DFT results

1. α-Al2O3 (R-3c), Ca on Al's site next to interstitial Cu, charge +2, spin 1, about C1 symmetry, nucleus: Cu with 6 O at 1.87 to 1.92 Å and 1 Al at 2.27 Å, part of the defect and with the most spin: HSE06 hybrid DFT (remark: transition-metal guests' couplings missed their lab check; much of the isotropic part may be the PAW potential's error; the orbital term is left out, and may be large) ⁶³Cu isotropic hyperfine constant -293 MHz
2. hexagonal La2O3 (P-3m1), Cu on La's site, charge -1, spin 1/2, about Cs symmetry, nucleus: Cu with 4 O at 1.93 to 2.12 Å and 2 La at 3.20 Å, part of the defect and with the most spin: r2SCAN on HSE06 geometries (remark: transition-metal guests' couplings missed their lab check; much of the isotropic part may be the PAW potential's error; the orbital term is left out, and may be large) ⁶³Cu isotropic hyperfine constant -279 MHz